DFT results

We ran DFT (PBEsol) on SnLi₂Cl₆ (Fm-3m) and found that its electron effective mass is 0.39 m₀.